## Hf3S4Se2, Br dopant on a S site (BrS) (site 3 of 4) in a sheet, sublattice concentration 1/12
PBE results
work function: 4.94 eV

## Be3ZnO4, (010) thin film, thickness: approx. 10 Å, indexing: ordered cell, substitution: Se for outermost O
LDA results
remark: doubtful
work function: 5.47 eV

## VSn2S6 in C2/m, freestanding sheet, 2-layer-thick film
LDA results
work function: 6.12 eV

## CaCO, (100) thin film, about 9 Å thick, with silicon in place of the outermost carbon
PBEsol results
work function: 4.12 eV

## RuNi in P4/mmm, (110) slab, 9.1 Å thick
PBEsol results
work function: 4.99 eV

## CoNiRu in Imm2, (010) surface, 8.8 Å film
LDA results
work function: 5.12 eV

## Nb in Im-3m, (001) surface, 19.6 Å film
LDA results
work function: 3.92 eV
experiment: work function 4.02 eV (bcc, single crystal, (001) face)

## WSSe in R3m, freestanding sheet, 5-layer-thick film
PBEsol+D3(BJ)-ATM results
remark: doubtful
work function: 3.34 eV